First-principles data

orthorhombic GaBe2PN4 (space group Pmn21) / HSE06 with spin-orbit coupling where it matters, at 300 K / density-of-states mass of the electrons in HSE06 0.43 mₑ
triclinic Ga2Si3O9 (space group P-1), carriers: electrons / HSE06 with spin-orbit coupling where it matters, at 300 K / density-of-states mass of the electrons in HSE06 0.39 mₑ
orthorhombic CaGe2O5 / HSE06 with spin-orbit coupling where it matters, at 300 K / density-of-states mass of the electrons in HSE06 0.33 mₑ
Ga4Ge3O12 (space group C2/m), carriers: electrons / HSE06 with spin-orbit coupling where it matters, at 300 K / density-of-states mass of the electrons in HSE06 0.28 mₑ
orthorhombic ZnMg2O3 (space group Immm) / HSE06 with spin-orbit coupling where it matters, at 300 K / density-of-states mass of the electrons in HSE06 0.32 mₑ
Ruddlesden–Popper Sn2Ba3O7 / HSE06 with spin-orbit coupling where it matters, at 300 K / density-of-states mass of the electrons in HSE06 0.38 mₑ
BaZnO2 (space group P3121) / HSE06 with spin-orbit coupling where it matters, at 300 K / density-of-states mass of the electrons in HSE06 0.39 mₑ
tetragonal Ga6CdMg16PbAg8S32 (space group P-42m), carriers: electrons / HSE06 with spin-orbit coupling where it matters, at 300 K / density-of-states mass of the electrons in HSE06 1.31 mₑ
rosiaite-type PbSb2O6 / HSE06 with spin-orbit coupling where it matters, at 300 K / density-of-states mass of the electrons in HSE06 0.41 mₑ
monoclinic W2Sr3O9 (space group C2/c) / HSE06 with spin-orbit coupling where it matters, at 300 K / density-of-states mass of the electrons in HSE06 1.28 mₑ
rosiaite-type SrSb2O6 / HSE06 with spin-orbit coupling where it matters, at 300 K / density-of-states mass of the electrons in HSE06 0.42 mₑ
Zn2Be4SeS5 (space group Cm), carriers: electrons / HSE06 with spin-orbit coupling where it matters, at 300 K / density-of-states mass of the electrons in HSE06 0.83 mₑ